tetragonal In2AsN (No. 115) was studied in SevenNet-l3i5 (machine-learned potential), where its highest zone-center phonon frequency of the computed cell equals 403.2 cm⁻¹ and its mixing energy relative to InAs and InN in the F-43m structure equals 166.6 meV/atom.
Within GFN1-xTB (tight binding), SnSi4Ge2C3 (Imm2) is found to have a highest zone-center phonon frequency of the computed cell of 770.5 cm⁻¹ and a mixing energy relative to SnSi4Ge5 and SnSi4C5 in the Imm2 structure of 156.0 meV/atom.
monoclinic ordered Si0.25Ge0.75O2 (No. 5) was studied in MACE-MPA-0 (machine-learned potential), where its highest zone-center phonon frequency of the computed cell equals 1015 cm⁻¹ and its mixing energy relative to SiO2 and GeO2 in the P43212 structure equals 5.099 meV/atom.
rhombohedral perovskite LaAlO3 was studied in DFT (PBEsol), where its highest zone-center phonon frequency of the computed cell equals 754.9 cm⁻¹.
monoclinic In2SiGeO7 (No. 8) was studied in DFT-LDA, where its highest zone-center phonon frequency of the computed cell equals 1078 cm⁻¹ and its mixing energy relative to In2Si2O7 and In2Ge2O7 in the C2/m structure equals 3.174 meV/atom.
Within DFT (PBEsol), orthorhombic YSc2AlN4 (No. 25) is found to have a highest zone-center phonon frequency of the computed cell of 676.2 cm⁻¹.
tetragonal NaLiCu2TiSe4 (No. 111) was studied in DFT (PBE), where its highest zone-center phonon frequency of the computed cell equals 366.6 cm⁻¹.
trigonal Mn3TiNb2P6 (No. 162) was studied in SevenNet-0 (machine-learned potential), where its highest zone-center phonon frequency of the computed cell equals 303.3 cm⁻¹ and its mixing energy relative to MnTiP2 and MnNbP2 in the P-3m1 structure equals 2.142 meV/atom.
tetragonal ZrSnO4 (No. 88) was studied in r2SCAN+D3(BJ), where its highest zone-center phonon frequency of the computed cell equals 730.3 cm⁻¹.
tetragonal ordered Si0.25Ge0.75 (No. 115) was studied in DFT (PBEsol), where its highest zone-center phonon frequency of the computed cell equals 390.4 cm⁻¹.
Within DFT (PBEsol), tetragonal ordered ZnTe0.5S0.5 (No. 115) is found to have a highest zone-center phonon frequency of the computed cell of 272.6 cm⁻¹ and a mixing energy relative to ZnTe and ZnS in the F-43m structure of 63.08 meV/atom.
Within revPBE, a two-dimensional (2D) nanosheet of AlB3N4 is found to have a highest zone-center phonon frequency of the computed cell of 1274 cm⁻¹.
InGaN2 (P-4m2) was studied in DFT (PBE), where its highest zone-center phonon frequency of the computed cell equals 592.5 cm⁻¹ and its mixing energy relative to GaN and InN in the F-43m structure equals 46.15 meV/atom.
Within DFT (PBEsol), rhombohedral YGaAl2O6 (No. 155) is found to have a highest zone-center phonon frequency of the computed cell of 768.2 cm⁻¹.
monoclinic ordered HfGe0.5Si1.5N4 (No. 6) was studied in PET-OMat-S (machine-learned potential), where its highest zone-center phonon frequency of the computed cell equals 984.7 cm⁻¹.
Within MACE-MPA-0 (machine-learned potential), tetragonal AuReO4 (No. 88) is found to have a highest zone-center phonon frequency of the computed cell of 908.4 cm⁻¹.
Within r2SCAN meta-GGA, tetragonal ThScAs2 (No. 123) is found to have a highest zone-center phonon frequency of the computed cell of 222.2 cm⁻¹ and a mixing energy relative to ThAs and ScAs in the Fm-3m structure of 94.48 meV/atom.
zircon-type LuVO4 (No. 141) was studied in DFT (PBEsol), where its highest zone-center phonon frequency of the computed cell equals 906.7 cm⁻¹.
Within r2SCAN meta-GGA, tetragonal ordered Cs0.5Rb0.5Ti2CP (No. 107) is found to have a highest zone-center phonon frequency of the computed cell of 607.0 cm⁻¹ and a mixing energy relative to RbTi2CP and CsTi2CP in the P4mm structure of 4.147 meV/atom.
Within PET-OMAD-S (machine-learned potential), monoclinic LiGaSe2 (No. 8) is found to have a highest zone-center phonon frequency of the computed cell of 440.8 cm⁻¹.
Within DFT (PBE), CsKPtC2 (P3m1) is found to have a highest zone-center phonon frequency of the computed cell of 1823 cm⁻¹.
Pt2Cu2TeS3 (I4/mmm) was studied in SevenNet-l3i5 (machine-learned potential), where its highest zone-center phonon frequency of the computed cell equals 222.1 cm⁻¹.
Within vdW-DF-cx, cubic ordered Mg0.75Zn0.25O (No. 221) is found to have a highest zone-center phonon frequency of the computed cell of 507.9 cm⁻¹ and a mixing energy relative to MgO and ZnO in the Fm-3m structure of -9.011 meV/atom.
Within DFT (PBEsol), chalcopyrite LiAlTe2 is found to have a highest zone-center phonon frequency of the computed cell of 336.7 cm⁻¹.
Within MACE-MPA-0 (machine-learned potential), tetragonal ordered CaZr0.5Ti0.5O3 (No. 87) is found to have a highest zone-center phonon frequency of the computed cell of 799.0 cm⁻¹.
Within PBEsol+D3(BJ), zinc-blende AlP (F-43m) is found to have a highest zone-center phonon frequency of the computed cell of 448.9 cm⁻¹.
Within SevenNet-l3i5 (machine-learned potential), Zr2PbSiO8 (I-4m2) is found to have a highest zone-center phonon frequency of the computed cell of 871.2 cm⁻¹.
Within DFT (PBE), tetragonal TiO2 (No. 137) is found to have a highest zone-center phonon frequency of the computed cell of 740.8 cm⁻¹.
Within DFT (PBEsol), monoclinic ordered Sn0.25Si0.25Ge0.5 (No. 8) is found to have a highest zone-center phonon frequency of the computed cell of 390.0 cm⁻¹ and a mixing energy relative to SiGe and SnGe in the P63mc structure of 13.20 meV/atom.
Within DFT (PBEsol), cubic K2AgInBr6 (No. 225) is found to have a highest zone-center phonon frequency of the computed cell of 180.5 cm⁻¹.
triclinic Al2Ga4P3As3 (No. 1) was studied in r2SCAN meta-GGA, where its highest zone-center phonon frequency of the computed cell equals 423.6 cm⁻¹.
Within DFT (PBEsol), tetragonal TiSiO4 (No. 82) is found to have a highest zone-center phonon frequency of the computed cell of 1140 cm⁻¹ and a mixing energy relative to SiO2 and TiO2 in the I-42d structure of 5.167 meV/atom.